r2SCAN on r2SCAN+rVV10 geometries gives a C atom (in C2H7Cl2HfN2; bonded to 3 H and N; one of 2 alike) of the adsorbed product of the step O-HfCl3* + Me2NNH2 → O-HfCl2(NHNMe2)* + HCl (earlier: HfCl4 binds at O-H and loses Cl as HCl) on (101) surface of α-cristobalite SiO2 with a single-silanol density of 4.9 nm⁻² (coverage 0.61 × 10¹⁴ cm⁻²) (remark: the product may have lower forms) a ground-state Bader charge of C of 0.34 e, a net Bader charge of the core-ionized carbon atom, core-hole charge included of -0.78 e, a Bader electron gain ΔN of the adsorbate in response to core ionization (overestimates the transferred charge) of 0.07 and a CLS_max − CLS_min for C 1s over like atoms (initial state) of 0.13 eV.
hybrid DFT (HSE06) predicts that Cu on Si's site in Si2N2O (Cmc21) (net spin 3 μB at charge 0 and 2 μB at charge -1) has a (1−/0) level relative to the valence band maximum of 1.14 eV and a (1−/0) level's depth below the conduction band minimum of 5.46 eV.
LAK ΔSCF on r2SCAN geometries predicts that an O atom (neighbours Ga at 1.84 Å (which has 3 O), In at 2.09 Å (5 O), In at 2.13 Å (6 O); 3.39 Å from the defect) at an O vacancy holding one H (charge -1; as H on metal; the missing O was bonded to 2 In and 2 Ga; nearest metals In at 1.9 Å, Ga at 1.9 Å, Ga at 2.1 Å, In at 2.6 Å and Ga at 3.5 Å) in amorphous InGaO_x (In/Ga = 2/1) (remark: not checked against measurements; a learned potential made the glass; metals trap two of the electrons, and in HSE06 such forms are almost never as stable as charge +1; without the cell's charged background, about 0.2 eV higher per unit of positive charge) has an O 1s chemical shift in binding energy, referenced to the average of all O sites in the defect-free film of -0.03 eV.
DFT (r2SCAN) gives a defect pair of oxygen in an interstitial position and oxygen in an interstitial position in β-Si3N4 (P63/m, no. 176) (N↑ − N↓ equivalent to 0 μB at q = -2 and 1 μB at q = -3, higher-lying local minimum at q = -2) (remark: one charge is never the lowest (negative U); the pair isn't bound at some charges; this method missed its lab check) a (3−/2−) level relative to the valence band maximum of 2.54 eV and a (3−/2−) level's depth below the conduction band minimum of 2.45 eV.